First-principles data

A15 Mo3Si (space group Pm-3n)
functional: RPBE
remark: not checked against measurements
ballistic conductance per area (across the (001) plane): 0.785 ×10¹⁵ S/m²
ballistic conductance per area (across the (110) plane): 0.751 ×10¹⁵ S/m²
ballistic conductance per area (across the (111) plane): 0.750 ×10¹⁵ S/m²
ballistic conductance per area (mean over all planes): 0.764 ×10¹⁵ S/m²